DFT results

Within HSE06 on r²SCAN geometries, an In atom (neighbours O at 2.06, 2.07, 2.09, 2.18 and 2.46 Å; nearest metal In at 3.15 Å; 2.09 Å from the defect) at an O vacancy (charge +1; the missing O was bonded to 2 In and 1 Ga; nearest metals In at 2.0 Å, In at 2.1 Å, Ga at 2.3 Å, Ga at 3.5 Å and In at 3.8 Å) in amorphous InGaZnO<sub>4</sub> quenched at 270 K/ps (remark: not checked against measurements; a learned potential made the glass; this method's Ga and In couplings were 30 to 70% too small in two measured radicals; the isotropic part lacks core polarization; this form is never the stable one in HSE06) is found to have an isotropic hyperfine parameter a for In-115 of 225 MHz, a ¹¹⁵In hyperfine coupling tensor principal component (smallest in magnitude) of 215 MHz, a ¹¹⁵In A-tensor principal value (middle by absolute value) of 215 MHz and a ¹¹⁵In A-tensor principal value (largest by absolute value) of 245 MHz.